Calculated properties

Q: What does rev-vdW-DF2 with HSE06 band edges give for manganese substituting for aluminum (Mn(Al)) in tetragonal ordered In0.5Al0.5P (P-4m2, tetragonal) (atoms exchanged with reservoirs of the pure elements) (remark: not checked against measurements)?
A: The formation energy with Fermi level in mid gap is 1.46 eV and the most stable charge with Fermi level in mid gap is -1 e.